First-principles data

With PBEsol, we obtain for Cu₂InGaS₄ (space group I4̄) (-0.75% uniaxial strain along [110]) a lowest optical phonon at the zone centre (negative if imaginary) of 75.82 cm⁻¹. Calculations on L10 FePt (space group P4/mmm) with r2SCAN yield a lowest optical phonon at the zone centre (negative if imaginary) of 159.1 cm⁻¹. Calculations on In₃Al₂P₄Sb (space group R3m) (+4.5% biaxial strain in the (0001) plane) with PET-OMAD-S (machine-learned potential) yield a lowest optical phonon at the zone centre (negative if imaginary) of 33.34 cm⁻¹. With PET-OMat-S (machine-learned potential), we obtain for VTl₂F₄ (space group I4/mmm) a lowest optical phonon at the zone centre (negative if imaginary) of 32.10 cm⁻¹. Calculations on Ba2OBrI (space group C2/m) with r2SCAN yield a lowest optical phonon at the zone centre (negative if imaginary) of 30.93 cm⁻¹, a mean electronic relative permittivity of 3.043 and a long-wavelength refractive index (mean over directions) of 1.744. Calculations on WZnAl₂ (space group I4̄m2) (+1% biaxial strain in the (001) plane) with r2SCAN yield a lowest optical phonon at the zone centre (negative if imaginary) of 137.8 cm⁻¹. With PET-OMat-S (machine-learned potential), we obtain for ZnSiAs2 (space group R3m) (at 4.5 GPa) a lowest optical phonon at the zone centre (negative if imaginary) of 49.47 cm⁻¹. Calculations on CsAuCdSe₂ (space group Cmme) (+1.5% biaxial strain in the (001) plane, other dimensions held) with PBEsol yield a lowest optical phonon at the zone centre (negative if imaginary) of 26.37 cm⁻¹, a mean electronic relative permittivity of 5.813 and a long-wavelength refractive index (mean over directions) of 2.411. Calculations on GaAu₂Sb (space group R3̄m) with PET-OMAD-S (machine-learned potential) (remark: doubtful: it relaxed to a cell whose proportions differ from the given one's by over 8%) yield a lowest optical phonon at the zone centre (negative if imaginary) of 70.46 cm⁻¹. Calculations on Cs₃Li₃Sb₂ (space group R3̄m) with r²SCAN+D3(BJ)-ATM yield a lowest optical phonon at the zone centre (negative if imaginary) of 33.16 cm⁻¹, a mean electronic relative permittivity of 5.378 and a long-wavelength refractive index (mean over directions) of 2.319. With HSE06, we obtain for HfTiO (space group P3m1) a lowest optical phonon at the zone centre (negative if imaginary) of 146.3 cm⁻¹. With PBEsol, we obtain for YInSc₂Te₂ (space group P4mm) (+1.6% biaxial strain in the (001) plane, other dimensions held) a lowest optical phonon at the zone centre (negative if imaginary) of 35.96 cm⁻¹.